Computed values

At the RPBE//rev-vdW-DF2 level, cyclo[CH₂CH₂CH₂CH₂CH₂CH₂]* ⟶ cyclo[CH₂CH₂CH₂CH₂CH₂CH]* + H* on RuAl(100) with Al termination (remark: the reactant is unbound in this method, so this means little) shows a forward activation barrier from the adsorbed reactant of 1.66 eV. According to optB88-vdW//rev-vdW-DF2, cyclo[CH₂CH₂CH₂CHCH]* → cyclo[CH₂CH₂CHCHCH]* + H* on Mo(321) (remark: the same calculation in rev-vdW-DF2 missed its lab check) has a forward activation barrier from the adsorbed reactant of 0.45 eV and an energy of the activated complex relative to the reactant in the gas phase of -1.41 eV.